First-principles data

With r²SCAN, we obtain for SrCu3Si2 (C2/m) an unscreened free-electron (Drude) plasma energy of 4.60 eV, a lowest principal unscreened plasma frequency of 3.32 eV, a first (lowest) plasmon energy of 14.57 eV, a LSPR quality factor −ε′/ε″ (λ = 633 nm) of 0.37, a solar energy absorption of an opaque layer of 41 % and a fraction of daylight transmitted by a 10-nm-thick film of 38 %.
With r²SCAN, we obtain for Ru2HfAl (P4/mmm) an average Bader volume of Ru of 20.9 Å³, an average Bader volume of Hf of 11.9 Å³ and an average Bader volume of Al of 6.7 Å³.
Calculations on PdPt4Ag (P4/mmm) with r²SCAN yield a real dielectric function ε1(633 nm) of -20 and an imaginary dielectric function ε2(633 nm) of 20.
Calculations on SnGeAs2 (Ima2) with r²SCAN yield a second-order elastic constant C11 of 167 GPa, a second-order elastic constant C12 of 44.3 GPa, a second-order elastic constant C13 of 23.2 GPa, a second-order elastic constant C22 of 165 GPa, a second-order elastic constant C23 of 20.5 GPa and a second-order elastic constant C33 of 98.5 GPa.
Calculations on La6Ag5Au (Cmmm) with r²SCAN yield an average Bader volume of La of 24.5 Å³, an average Bader volume of Ag of 30.2 Å³ and an average Bader volume of Au of 33.0 Å³.
With r²SCAN, we obtain for V2FePtN (P4/mmm) an electronic DOS at the Fermi energy of 0.74 per eV per atom.
Calculations on Nb2Pd4Au3 (C2/m) with r²SCAN yield an atomic volume of 16 A^3/atom.
With r²SCAN+rVV10, we obtain for TeO3 (tellurium trioxide) (C2/m) a bulk modulus B of 61 GPa.
With r²SCAN, we obtain for LaScAg2 (P4/mmm) a ρλ along the worst axis of 18.3 ×10⁻¹⁶ Ω m².
Calculations on SnTe (tin telluride) (R3m) with r²SCAN with spin–orbit coupling yield a spin splitting ΔEVB of 140 meV, a valence-band linear Rashba/Dresselhaus spin-splitting coefficient of 3.8 eV Å, a spin-orbit-induced spin splitting in the conduction band of 170 meV and a spin-splitting coefficient α for conduction electrons of 4.6 eV Å.
Calculations on LaCuSnSeS2 (Cmcm) with r²SCAN yield a normalized first moment of the occupied Sn 5s projected density of states about the VBM of -5.71 eV, a 5p orbital population per Sn atom (occupied states) of 1.5, a 4p orbital population per Se atom (occupied states) of 4.7, a normalized first moment of the occupied Se 4p projected density of states about the VBM of -2.62 eV, a 3p orbital population per S atom (occupied states) of 4.7 and a normalized first moment of the occupied S 3p projected density of states about the VBM of -2.84 eV.
With r²SCAN, we obtain for Pt5AgP2 (Immm) an unscreened free-electron (Drude) plasma energy of 3.66 eV, a lowest principal unscreened plasma frequency of 3.45 eV, a first (lowest) plasmon energy of 17.33 eV, a solar energy absorption of an opaque layer of 45 %, a fraction of daylight transmitted by a 10-nm-thick film of 23 % and a width of the hyperbolic frequency range of 0.00 eV.
Calculations on CaMgZn (P4/nmm) with r²SCAN yield a Ca 3d PDOS at EF (states/eV/Ca atom) of 0.64 and a Zn 3d PDOS at EF (states/eV/Zn atom) of 0.004.
With r²SCAN, we obtain for Mg3TiPd2 (Fd-3m) a ΔEf of -0.5 eV per atom.
Calculations on C12H30O24Sm2 (P-1) with r²SCAN+rVV10 yield a bulk/shear modulus ratio of 2.36, a longitudinal wave velocity of 3.93 km/s, a transverse wave speed cT of 2.05 km/s, a Debye sound velocity vD of 2.29 km/s, a Debye characteristic temperature of 323 K and a minimum phonon thermal conductivity of 1.0 W m-1 K-1.
Calculations on NiRuPt6 (C2/m) with r²SCAN yield a Fermi-level DOS including spin-orbit effects of 1.13 per eV per atom and a cohesive energy per atom with spin-orbit coupling (SOC) of 5.21 eV per atom.